ordered Ba₀.₂₅Sr₀.₇₅FI, atomically thin sheet by PBEsol (remark: doubtful) => mean interatomic distance between barium and its 4 nearest neighbouring atoms 2.626 angstrom